ZrNiSi [Pnma], r2SCAN structure, axes b < a < c by r2SCAN+SOC -> product ρλ of resistivity and mean free path (constant mean free path, along a) 127 ×10⁻¹⁶ Ω m², product ρλ of resistivity and mean free path (constant mean free path, along b) 74.8 ×10⁻¹⁶ Ω m², product ρλ of resistivity and mean free path (constant mean free path, along c) 90.2 ×10⁻¹⁶ Ω m², product ρλ of resistivity and mean free path (constant mean free path, from the conductivity's mean over directions) 92.9 ×10⁻¹⁶ Ω m²
the third intermediate in the aqueous cleavage of the Si-N bond of Si(NH2)3-NHSiH3 (a cluster model of silicon nitride) by H3PO4, 3 further explicit waters, etchant at 1 mol/L, associative path; at this point: adduct by B3LYP-D4/C-PCM -> Si-N distance (bond to the leaving group) 1.960 Å, Si-O distance (new bond) 1.643 Å, angle between the new bond and the bond to the leaving group 86 degrees
OH-terminated amorphous Al<sub>2</sub>O<sub>3</sub> (7.2 OH nm⁻²), reaction CHO2* + H* → H2 + CO2* at a full inhibitor layer of HCOOH (bound by HCOOH + OH* → CHO2* + H2O; 4.5 per nm²), simulation cell cross-section 1.11 nm² by HSE06-D3(BJ)//r2SCAN+rVV10 (remark: r2SCAN+rVV10 missed its lab check on layers' densities and losses; a product that is written as adsorbed lies loose; one patch of a glass that a learned potential made; other bonds change too; the gaseous product is hardly bound there; the initial surface has a lower form; the slab has a lower form) -> reaction energy (to the adsorbed products) 1.15 eV
a single Rh adatom on Ge(100)-(2×1), with one H on each dimer atom, including any reaction with the surface by DFT-PBEsol (remark: the same calculation in r2SCAN+rVV10 missed its lab check; it reacts with the surface, and a lower structure may well be missing) -> binding energy against the free atom (positive if bound) 5.10 eV
one additional O atom incorporated in an amorphous Ta<sub>2</sub>N matrix, highest transition state along the easiest infinite diffusion path in a single cell, Ta neighbor distances 1.98/1.99/2.20 Å by DFT-r2SCAN (remark: a learned potential made the glass) -> Bader charge of O -1.32 e, rough partial volume of O 9.2 Å³, largest displacement of a host atom (one of Ta) 0.65 Å
gallium zinc oxide (amorphous, 1 Ga per 1 Zn), O atom (of those within 4 Å) whose 1s level changes most at an O vacancy (charge +2) by r2SCAN ΔSCF (remark: not checked against measurements; a learned potential made the glass; without the cell's charged background, about 0.2 eV higher per unit of positive charge; some sites include a lasting rearrangement of the glass) -> core-level O 1s binding-energy shift (relative to its element's mean in the defect-free film, mean over 8 sites) 0.59 eV, core-level O 1s binding-energy shift (relative to its element's mean in the defect-free film, lowest of 8 sites) -1.02 eV, core-level O 1s binding-energy shift (relative to its element's mean in the defect-free film, highest of 8 sites) 1.34 eV
reaction Ti(N(CH3)2)4* + H* → Ti(N(CH3)2)3* + HN(CH3)2* on Al-terminated γ-TiAl(110) by harmonic transition-state theory on r2SCAN+rVV10//rev-vdW-DF2 (remark: the same calculation in rev-vdW-DF2 missed its lab check on barriers; a lower path, on which other bonds change too, may exist; the slab's lower magnetic state isn't used) -> log10 of the forward rate constant in s⁻¹ (200 °C, per site at unit coverages) -3.4, log10 of the forward rate constant in s⁻¹ (300 °C, per site at unit coverages) -0.4, log10 of the forward rate constant in s⁻¹ (400 °C, per site at unit coverages) 1.7, log10 of the backward rate constant in s⁻¹ (300 °C, per site at unit coverages) -8.4
HfSiO4 [I41/amd], P on O's site by DFT-HSE06 (remark: a further charge may be stable; not checked against measurements) -> highest stable charge 5 e, lowest stable charge -1 e
the reaction RuO(EtCp)* → Ru(EtCp)* + O* on Ru(0001) by harmonic transition-state theory on RPBE//rev-vdW-DF2 -> log10 of the forward rate constant in s⁻¹ (200 °C) 11.5, log10 of the forward rate constant in s⁻¹ (300 °C) 11.7, log10 of the forward rate constant in s⁻¹ (400 °C) 11.9, log10 of the backward rate constant in s⁻¹ (300 °C, per site at unit coverages) 5.6
diamond (carbon), substitutional magnesium impurity, defect density 1e20 cm-3, +1 charge state, 3 unpaired spins, electron-phonon scattering not included by HSE06 (partly with r2SCAN force constants) + T-matrix and Boltzmann transport (remark: the same calculation in r2SCAN missed its lab check on dopants that give free carriers; leaves out scattering by the defect's spin or reorientation; from a small supercell, whose images affect the defect strongly) -> mean phonon-defect scattering rate (4 THz) 2.2 ns⁻¹, mean phonon-defect scattering rate (6 THz) 530 ns⁻¹, mean phonon-defect scattering rate (8 THz) 48 ns⁻¹, mean phonon-defect scattering rate (12 THz) 53 ns⁻¹, mean phonon-defect scattering rate (16 THz) 120 ns⁻¹, mean phonon-defect scattering rate (24 THz) 110 ns⁻¹
V_Ge near the interface of a pseudomorphic Si<sub>0.75</sub>Ge<sub>0.25</sub> epilayer on Si(001), d<sub>int</sub> = 4.9 Å in Si<sub>0.75</sub>Ge<sub>0.25</sub> (interface #1), 1NN shell: 1 Ge, 3 Si by HISS (remark: one site in one model; the same calculation in HSE06 missed its lab check) -> effective correlation energy U (charge +1) 0.24 eV, effective correlation energy U (charge 0) 0.57 eV, effective correlation energy U (charge -1) 0.37 eV
HNMe2 adsorbed on Si0.5Ge0.5(100)-(2×1), with one H on each dimer atom, undissociated, 0.82 molecules/nm² by RPBE-D3//r2SCAN+rVV10 (remark: not checked against measurements; one random arrangement of the alloy) -> adsorption energy (negative if bound) -0.31 eV
amorphous In-Ga-Zn oxide (In:Ga:Zn = 2:1:1), O atom (bonded to 2 In and 1 Ga; to 2 In, 1 Ga and 1 Zn without the defect; 3.91 Å from the defect) at interstitial H (charge +1; as a hydroxyl; nearest metals Zn at 2.4 Å, In at 2.6 Å, Zn at 2.6 Å, Ga at 2.7 Å and In at 2.8 Å) by DFT-r2SCAN (remark: not checked against measurements; a learned potential made the glass; includes a lasting rearrangement of the glass; without the cell's charged background, about 0.2 eV higher per unit of positive charge; with the core hole its sign may differ) -> initial-state O 1s binding-energy shift (relative to its element's mean in the defect-free film) -0.16 eV, initial-state O 1s binding-energy shift (relative to the same atom without the defect) -0.20 eV
Hf(HN(CH3)2)Cp(NH) adsorbed on Hf/N-terminated HfN(100) by rev-vdW-DF2 (remark: this method missed its lab check; the program warned about an electronic state) -> formation energy (against Hf(s), CH4(g), NH3(g) and H2(g)) 4.35 eV
molybdenum mononitride (MoN) [#62], H<sub>i</sub> migration, highest saddle point along the three-dimensional migration path, H with 1 N in its first coordination shell by DFT-r2SCAN (remark: rough, from a coarse k-mesh) -> relaxation volume 4.5 Å³
InAs (F-43m) at a substitutional Zn doping level of 6.6×10²⁰ cm⁻³ (In-site dopant fraction x = 3.7%), periodically arranged neutral impurities, cell dimensions from r2SCAN+rVV10 for the undoped crystal, no spin-orbit interaction by HSE06 on r2SCAN geometries (remark: this method missed its lab check) -> rise of the absorption edge (undoped host with as many holes in rigid bands) 0.414 eV, optical effective mass (undoped host with as many holes in rigid bands) 0.457 m_e, unscreened plasma energy (undoped host with as many holes in rigid bands) 1.41 eV